Computed values

crystal & symmetry & method & result \\
\hline
BaCuZn2 & R-3m & r²SCAN & ΔE$_f$ -0.18 eV per atom \\
trigonal Cl$_9$Cr$_2$K$_3$Na & P-3m1, No. 164 & r²SCAN+U+rVV10 & saturation magnetisation μ_0M_s 0.22 T \\